Calculated properties

compound	space group	theory	remark	energy of mixing from Ti3Ni2Zn and Hf3Ni2Zn in the P4/mmm structure [meV/atom]
Hf5TiNi4Zn2	I4/mmm, tetragonal	GAM	doubtful: it includes the strain energy of another functional's geometry	16.53